Task: estimate the HISS result for an S vacancy near the interface of amorphous HfO2 on single-layer WS2 (distance 1.5 Å from interface 2 into the WS2 monolayer, site bonded to 3 W atoms) (remark: one site in one model; the same calculation in HSE06 missed its lab check).
Answer: transition level above valence band of monolayer WS2 (0/-1) 1.49 eV